Calculated properties

Task: estimate the r2SCAN result for the (0001) surface of YIr3 (R-3m) (ending in Ir over Y and, on the other side, ending in Y over 3 Ir).
Answer: avg. surface energy γs 2.18 J/m² and tensile surface stress averaged over both faces and all in-plane directions 2.9 N/m

Q: What does r2SCAN give for a Cu2CoSn3S8(01-12) slab (R-3m) (terminated by a half-occupied layer of Cu over S)?
A: The work function Φ is 5.0 eV.

Q: What does HSE06 give for Sr on C's site in 4H-SiC (P63mc) (site 2a at 0 0 0.19) (remark: further charges may be stable)?
A: The zero-phonon line for electron capture in charge state +3 is 1.60 eV, the dFC (electron capture, initial charge state +3) is 0.24 eV, the average phonon energy ⟨ħω⟩ for electron trapping at a defect of charge +3 is 75 meV, the lower-bound Huang-Rhys factor for capture of an electron by the defect with charge +3 is 3.3, the classical barrier for nonradiative electron capture in the +3 charge state is 1.88 eV and the free-to-bound emission peak (radiative electron capture, initial q = +3) is 1.35 eV.

Task: estimate the r2SCAN with HSE06 band edges result for N-site C in Cs2Pd(N3)4 (P21/c) (site 4e at 0.29 0.63 0.39, in equilibrium with the phases into which the crystal would decompose) (remark: further charges may be stable).
Answer: defect formation energy with EF halfway between the VBM and CBM 1.49 eV

Q: What does PBE0 give for Al on Hf's site next to interstitial H in HfO2 (Pca21)?
A: The trap level Et − Ev (+/0) is 0.87 eV and the trap level Et − Ev (0/2-) is 4.88 eV.

Q: What does r2SCAN+rVV10 with HSE06 band edges give for the H vacancy in C15H10Cl2O (P-1) (site 2i at 0.39 0.85 0.26) (remark: further charges may be stable)?
A: The number of unpaired electrons per defect of charge +1 is 0.00 and the number of unpaired electrons per defect of charge 0 is 1.

Task: estimate the r2SCAN result for a delta-NbNi3(010) slab (terminated by NbNi over 2 Ni).
Answer: work function Φ 3.7 eV

Task: estimate the r2SCAN result for the (100) surface of KCuUS3 (Cmcm) (ending in KCuUS3 over KCuUS3).
Answer: E_surf 0.8 J/m²